Q: What does HSE06 give for a neutral Sn vacancy (site 1 of 3) in La2Ag3CuSn4 (space group P-4m2) (30-atom cell)?
A: The electronic density of states near the Fermi level (within about 0.4 eV) is 0.349 states/eV per atom.

Task: estimate the r2SCAN result for TaCs2Br2I4 (space group C2/m) (remark: doubtful: it includes the strain energy of another functional's geometry).
Answer: formation energy -1.38 eV atom⁻¹

Task: estimate the PBEsol result for thallium substituting for tin in Sn2La5O12 (space group C2/m) (1 in every 4 substituted).
Answer: substitution energy E_sub 4.97 eV

Q: What does PBEsol give for Ga2In2STe3 (space group Cm)?
A: The electronic density of states near the Fermi level (within about 0.4 eV) is 0.389 states/eV per atom.

Q: What does r2SCAN give for a (10-11)-oriented PtRu surface (space group R-3m) (7.0 Å thick film)?
A: The electronic density of states near the Fermi level (within about 0.2 eV) is 1.158 states/eV per atom.

Task: estimate the PBEsol result for Nb substituting for Hf in HfTi4Al2C3 (space group R3m) (1 in 4).
Answer: electronic density of states near the Fermi level (within about 0.4 eV) 0.349 states/eV per atom

Q: What does r2SCAN give for a (11-20)-oriented Al4Cu3 surface (space group R3m) (4.1 Å thick film) (remark: doubtful: the cells may differ in a second way, such as a distortion that only some of them made, so their differences needn't come from the stated change)?
A: The surface energy per unit area is 1.24 J m-2.

Task: estimate the PBEsol result for a (010) film of Ga2PAs (about 14 Å thick ({11-20} on the underlying hexagonal axes), with N for the outermost As).
Answer: mean nearest-neighbour distance 2.208 Å, thickness d from the bottommost to the topmost atom 11.74 Å and substituent–host nearest-neighbor distance in the film 1.714 Å

Q: What does PBEsol give for Sn2AuAgSb2 (space group Pca21)?
A: The mean bond length at the Ag site for 6-fold coordination is 2.755 Å.

Q: What does PBEsol give for a thin (010)-oriented layer of Sr5Si4 (thickness ~7 Å, Ca replacing the outermost Sr atoms)?
A: The mean nearest-neighbour distance is 2.830 Å, the thickness d from the bottommost to the topmost atom is 4.643 Å and the substituent–host nearest-neighbor distance in the film is 3.100 Å.

Q: What does PBEsol+DMFT give for a neutral nickel-site vacancy (site 3 of 3) in Ni5Pt3Fe4 (space group Pm) (supercell of 24 atoms)?
A: The largest lasting magnetic moment of any d shell in the paramagnetic regime is 2.547 μ_B and the largest equal-time local magnetic moment of any d shell is 2.780 μ_B.

Task: estimate the PET-MAD-S 1.6 (machine-learned potential) result for lead substituting for antimony in Ni2CoSb (space group P4/mmm) (1 in every 8 substituted).
Answer: substitution energy E_sub 1.23 eV

Task: estimate the PBEsol result for neutral hydrogen in an interstitial position in AlPd6Y (space group P4/mmm) (32-atom supercell, referenced to the pure elements).
Answer: E_f -0.58 eV

Q: What does PBEsol give for Al3V5 (space group I-4m2)?
A: The mean atomic volume is 13.7 Å³/atom.

Q: What does rSCAN give for Sc substituting for Pt in 1T-PtS2 (space group P-3m1) (1 in 9) (remark: doubtful: it includes the strain energy of another functional's geometry)?
A: The substitution energy E_sub is -2.93 eV.

Q: What does HSE06 give for rock salt indium(III) phosphide (space group Fm-3m)?
A: The electronic density of states near the Fermi level (within about 0.4 eV) is 0.392 states/eV per atom.

Task: estimate the BEEF-vdW result for the (100) surface of YbCeSe3 (space group Cmcm) (8.0 Å film) (remark: 4f levels left out).
Answer: ionization potential (IP) 5.36 eV

Q: What does r2SCAN give for a neutral magnesium-on-rhodium antisite (site 4 of 4) in Rh8LaMg3 (space group Cm) (supercell of 36 atoms)?
A: The electronic density of states near the Fermi level (within about 0.4 eV) is 0.763 states/eV per atom.

Task: estimate the r2SCAN result for a (110)-oriented double perovskite CdBa2TeO6 surface (5.9 Å thick film).
Answer: surface energy per unit area 1.10 J m-2

Task: estimate the r2SCAN result for a (010)-oriented Cr2V surface (space group Cmcm) (6.1 Å thick film).
Answer: surface energy per unit area 3.33 J m-2

Task: estimate the OFR2 result for a neutral H interstitial in La3AlO (space group Pm-3m) (40-atom cell).
Answer: electronic density of states near the Fermi level (within about 0.4 eV) 0.689 states/eV per atom

Task: estimate the r2SCAN result for GaNiV (space group P-6m2).
Answer: formation energy -0.23 eV atom⁻¹

Q: What does r2SCAN give for V substituting for Te (site 2 of 2) in Ag2Te2O7 (space group Imma) (1 in 8)?
A: The unit-cell parameter a is 7.221 Å, the lattice constant b is 10.12 Å, the cell parameter along the c axis is 7.549 Å, the average nearest-neighbor distance at the 6-coordinate dopant site is 1.876 Å and the change in cell volume per atom is -2.461 %.

Q: What does MACE-MPA-0 (machine-learned potential) give for Rh2CoZrTi2 (space group I4mm)?
A: The isotropic shear modulus μ (Hill approximation) is 36.17 GPa, the Young's modulus (Voigt–Reuss–Hill average) is 101.0 GPa, the frequency of the highest optical mode at Γ in the computed cell is 273.1 cm^-1, the Ti2ZrCo3–Ti2ZrRh3 mixing energy (P4/mmm endmembers as reference) is -2.511 meV atom⁻¹, the Poisson's ratio (Voigt–Reuss–Hill average) is 0.396 and the longitudinal sound velocity vl (polycrystalline) is 5.103 km/s.

Task: estimate the PBEsol result for a (001)-oriented TiK2Br4I2 surface (space group C2/m) (6.2 Å thick film).
Answer: calculated Eg^dir 1.210 eV

Q: What does HSE12s give for AuPdRhZr (space group Pmmm) (remark: doubtful: the average over energy may be far from the value at the Fermi level itself, and can even change the other way)?
A: The electronic density of states near the Fermi level (within about 0.4 eV) is 0.257 states/eV per atom.

Q: What does PBEsol give for Co3IrRu (space group Imm2)?
A: The lowest zone-center optical phonon frequency (negative if imaginary) is 115.3 cm^-1.

Q: What does PBEsol give for the (001) surface of HoAu2 (space group I4/mmm) (9.0 Å film) (remark: doubtful)?
A: The electronic density of states near the Fermi level (within about 0.2 eV) is 2.523 states/eV per atom.

Task: estimate the GW (G0W0 from HSE06) result for Ti3SiO8 (space group Immm).
Answer: calculated band gap 3.45 eV

Task: estimate the PBEsol result for Os6WCr (space group P-3m1).
Answer: mean atomic volume 13.8 Å³/atom

Task: estimate the PBEsol result for indium substituting for palladium in Zn2Pd2Ca (space group P4/mbm) (1 in every 12 substituted).
Answer: electronic density of states near the Fermi level (within about 0.4 eV) 0.365 states/eV per atom

Q: What does rVV10 give for a two-dimensional crystal of MgPSe3 (space group R-3) (1L nanosheet)?
A: The calculated Eg^dir is 1.914 eV.